Copper on the silicon site (Cu_Si) in beta-SiC (3C polytype, charge 0, spin 3/2, about Td symmetry, nucleus: Si with 4 C at 1.88 to 1.89 Å, 6.17 Å from the atom with the most spin, mean of 12 alike) was studied in PBEsol on HSE06 geometries, where its net spin on the atom (in its Voronoi cell) equals 0.004 electrons.

The reaction H2S(g) → S(surface) + H2(g) on S-covered (7.7 per nm²) rearranged C54-TiSi2(001), starting from the bare surface (1.57 nm² supercell) was studied in r2SCAN+rVV10 (remark: not checked against measurements; a rebuilt layer, which a real surface needn't reach), where its mean reaction energy (from zero up to this coverage) equals -1.74 eV.